DFT-r2SCAN run on Ca₂CuFeO₃S (P4/nmm) finished: formation energy per atom = -2.11 eV per atom
r2SCAN+rVV10 run on TaNbGe₂As₆ (P1̄) finished: formation energy per atom = -0.30 eV per atom
r2SCAN+rVV10 run on Au5SbS4 (Cm) finished: formation energy per atom = -0.09 eV per atom
DFT-r2SCAN run on CaPrCdSbO₆ (Pc) finished: formation energy per atom = -2.47 eV per atom
DFT-r2SCAN run on ZnAl₂B₂ON₄ (P2₁) finished: formation energy per atom = -1.52 eV per atom
HSE06+D3 run on Ag3CuTeSe (I213) finished: formation energy per atom = -0.10 eV per atom
r2SCAN+rVV10 run on CoAlCrBSe₆ (P3̄) finished: formation energy per atom = -0.56 eV per atom
r2SCAN+rVV10 run on CdZn₂Be₂Te₅ (I4̄2d) finished: formation energy per atom = -0.48 eV per atom
r2SCAN+rVV10 run on Mg₃TiSe₅ (P4̄m2) finished: formation energy per atom = -1.23 eV per atom
DFT-r2SCAN run on TaFe₂Rh (Fm3̄m) finished: formation energy per atom = -0.10 eV per atom
DFT-r2SCAN run on CaPtGa₂O₅ (P1) finished: formation energy per atom = -1.91 eV per atom
DFT-r2SCAN run on Y₃Mg₂NbN₆ (C2/m) finished: formation energy per atom = -1.49 eV per atom
r2SCAN+rVV10 run on Zn₂(CO₃)S (Pmma) finished: formation energy per atom = -1.27 eV per atom
r2SCAN+U+rVV10 run on BiCo₂GaO₅ (P1) finished: formation energy per atom = -1.46 eV per atom
DFT-r2SCAN run on K₂Na₂VMo₃O₁₂ (Cc) finished: formation energy per atom = -2.27 eV per atom
DFT-r2SCAN run on CaSi2Sb (P21) finished: formation energy per atom = -0.25 eV per atom